DFT results

O at a subsurface interstitial site of the Al/Ni-terminated NiAl(110) surface, 1.4 O/nm², most stable site at a depth of 2.15–4.3 Å by rev-vdW-DF2 → vertical offset of O above the highest atoms of the clean substrate -2.38 Å, shortest d(O–Al) 1.86 Å, shortest d(O–Ni) 1.93 Å, AIM atomic charge q_O -1.59 e